Simulation summary

Formula; Space group; Theory; Remark; Result
Ca3Al2Ge4; C2/m; r2SCAN meta-GGA; -; "mean Bader effective charge Q_B of Ca 1.39 e; mean Bader effective charge Q_B of Al 1.50 e; mean Bader effective charge Q_B of Ge -1.80 e"
MnVS4; C2/m; r2SCAN+rVV10; -; "bare Drude plasma energy 1.95 eV; minimum unscreened plasma energy over polarizations 1.01 eV; lowest plasmon energy 7.32 eV; percentage of solar radiation absorbed by an opaque slab 60 %; T_vis of a 10 nm film 36 %; width of the hyperbolic region 0.00 eV"
BaSrZnSe3; Pnma, no. 62; r2SCAN+rVV10; -; "second-order elastic constant C11 76.4 GPa; second-order elastic constant C12 30.4 GPa; second-order elastic constant C13 33.2 GPa; second-order elastic constant C22 82.6 GPa; second-order elastic constant C23 21.7 GPa; second-order elastic constant C33 80.6 GPa"
Bi3SbTe6; P2_1/m, no. 11; r2SCAN+rVV10; -; "number of electrons in occupied 6s states per Bi atom 2.0; Bi 6s-band center vs. VBM (occupied states) -10.67 eV; number of electrons in occupied 6p states per Bi atom 2.6; number of electrons in occupied 5s states per Sb atom 1.9; Sb 5s-band center vs. VBM (occupied states) -8.88 eV; number of electrons in occupied 5p states per Sb atom 2.8"
Li2SnI6; P-31m; r2SCAN meta-GGA; -; r2SCAN band gap without spin-orbit coupling 0.92 eV
TiP2H8Br6; P-3m1, no. 164; r2SCAN+rVV10; -; CBM effective mass 5.00 m0
CoCrV4O12; P1, no. 1; r2SCAN+U shifted to the HSE06 gap; -; "theoretical offset of the absorption onset above the band gap 0.08 eV; threshold energy for direct absorption of 10 per micrometer 3.72 eV; coefficient of direct absorption for 589 nm light 2.5 per μm; ideal PCE at 0.5 μm absorber thickness (direct transitions only) 26.5 %"
Y2Pt4Ga3Si; P-4m2; r2SCAN meta-GGA; -; "mean Bader effective charge Q_B of Y 1.84 e; mean Bader effective charge Q_B of Pt -1.44 e; mean Bader effective charge Q_B of Ga 0.46 e; mean Bader effective charge Q_B of Si 0.70 e"
MnZrTaO6; P4_2nm, no. 102; HSE06 hybrid DFT; -; theoretical band-gap energy 2.82 eV
ZrPd4Zn3; R-3m; r2SCAN meta-GGA; -; "rigidity modulus 22.4 GPa; elastic modulus (E) 64.1 GPa; negative ratio of transverse to axial strain 0.43; mass density 9.78 g/cm3; bulk modulus −V(∂P/∂V) 155 GPa; universal anisotropy index (5G_V/G_R + K_V/K_R − 6) 26"
Na3PmAc2Te6; C2/m; r2SCAN+rVV10 shifted to the HSE06 gap; -; "long-wavelength index of refraction 2.53; ε_inf 6.41; n(589 nm) 2.82; birefringence Δn at long wavelengths 0.118; birefringence at 589 nm 0.185; threshold energy for direct absorption of 1 per micrometer 2.77 eV"
ThTi2O6; C2/c; r2SCAN meta-GGA; -; "hydrostatic pressure coefficient of the energy gap 9.4 meV/GPa; theoretical bandgap volume deformation potential α_V -1.58 eV; theoretical change in the smallest direct energy gap per unit volumetric strain -1.10 eV; bulk modulus −V(∂P/∂V) 168 GPa"
PbVTeO6; P-31c, no. 163; r2SCAN shifted to the HSE06 gap; -; "threshold energy for direct absorption of 1 per micrometer 2.88 eV; theoretical offset of the absorption onset above the band gap 0.03 eV; threshold energy for direct absorption of 10 per micrometer 4.21 eV; coefficient of direct absorption for 589 nm light 0.00 per μm; ideal PCE at 0.5 μm absorber thickness (direct transitions only) 5.2 %"
SrCu2F6; C2/m, no. 12; r2SCAN+U; -; "Cu NQCC (absolute value) 131 MHz; frequency of the uppermost Cu NQR line 65.6 MHz"
Cu2NiO4; I4_1/a, no. 88; r2SCAN+U shifted to the HSE06 gap; -; "n_⊥c (λ = 589 nm) 4.11; refractive index n_c at 589 nm 4.45"
Mg4Au5Ge; P4/mmm; r2SCAN meta-GGA; metallic, and in good metals electrons carry most of the heat; "bulk modulus divided by modulus of rigidity 3.76; speed of sound (longitudinal) 3.44 km s⁻¹; shear sound velocity 1.52 km s⁻¹; mean sound velocity v_m 1.72 km s⁻¹; Θ_D 197 K; glass limit of κ_lat 0.53 W/m·K"